Calculated properties

ordered Sn0.25Si0.75C [P-43m], -2.4% [111] uniaxial strain by PBEsol -> softest optical mode frequency at q = 0 (negative if unstable) 217.0 1/cm, average ε∞ 8.019, mean long-wavelength refractive index 2.832
Ga2AlAs3 [P63mc] by PBE -> mean atomic volume 23.7 Å³/atom
SbVN2Cl2, freestanding sheet by MS2 -> workfunction 5.70 eV
Sb2OTe2, sheet, +1.5% biaxial strain in its plane by PBE -> ionization potential (IP) 4.69 eV
SrPbRu2O6 [Pmn21] by SevenNet-l3i5 (machine-learned potential) -> formation energy from the elements -1.35 eV per atom
ordered Hf0.5Zr0.5O2 [P-4m2] by MACE-MPA-0 (machine-learned potential) -> mean atomic volume 11.5 Å³/atom
Mg2AuAg [Fm-3m], +3% biaxial strain in (111), no Poisson relaxation by LDA -> nearest-neighbor distance averaged over all atoms 2.787 angstrom, d_min(Mg–first shell) 2.787 angstrom, maximum distance from Mg to its first-shell neighbors 2.863 angstrom
L10 NiFe [P4/mmm], under 6 GPa pressure by PBEsol -> electronic DOS in a window of about ±0.2 eV centered on the Fermi energy 0.625 states/eV per atom, Fermi velocity averaged over the Fermi surface 4.473 10⁵ m/s, spin polarisation in the vicinity of the Fermi level -22.08 %, largest atomic spin magnetic moment 2.446 Bohr magnetons; vs experiment: Fe0.5Ni0.5 (alloy, Fm-3m) at ambient pressure: ordered moment 2.6 μB (for Fe, neutron diffraction and magnetometry)